Simulation summary

We ran r2SCAN+rVV10 on α-PbO2-type TiO2 with 4 P for Ti and 1 Ti vacancy in 12 formula units (stress-free P1 structure, lowest-energy arrangement identified) (remark: not checked against measurements; the α-PbO2-type cell is probably only metastable; the α-PbO2-type cell is partly reconstructed; the α-PbO2-type cell's phonons weren't tested) and found that its average P–ligand bond length is 1.531 Å, its P-site ECoN is 4, its average Ti–ligand bond length is 1.886 Å and its Ti-site ECoN is 4.6.